DFT results

orthorhombic WMoGe2Si2 (010) [Amm2, No. 38], d_slab = 4.6 Å; r2SCAN+SOC; density of states within about 0.2 eV of the Fermi energy 0.599 states/eV per atom
HfTiSi2 [P21/m]; r2SCAN; formation energy -0.8 eV per atom
zinc-blende HgTe (110), d_slab = 4.7 Å; SCAN; IP 5.2 eV; vs expt.: HgTe (F-43m): ionisation energy 5.5 eV (photoelectric threshold)
orthorhombic BaSrTiNbO6 [Pmmm, No. 47]; r2SCAN; average bond length from Ba to its 12 closest atoms 2.852 Å
hexagonal Rb3Bi (0001) [P6_3/mmc, No. 194], d_slab = 5.8 Å; WC; surface energy γ 0.2 J/m^2
rhombohedral LuGaO3 [R3c, No. 161]; r2SCAN; Debye temperature ΘD from the average sound velocity 437.7 K
trigonal LaAl2Ge2 [P-3m1, No. 164], substitutional silicon on the germanium site (Si_Ge), 1-in-12 replacement; PBEsol; density of states within about 0.4 eV of the Fermi energy 0.358 states/eV per atom
tetragonal KFe2As2 (101) [I4/mmm, No. 139], d_slab = 7.2 Å; PBE; density of states within about 0.2 eV of the Fermi energy 0.723 states/eV per atom; spin polarization near the Fermi level -47.11 %; largest on-site spin moment 2.280 Bohr magnetons